Simulation summary

With PET-MAD-S 1.6 (machine-learned potential), we obtain for Ti2Rh [I4/mmm] a volume of 15.2 Å³ per atom.

Calculations on orthorhombic NbGa [Cmmm, No. 65] with HSE06 yield a theoretical band gap of 0.00 eV.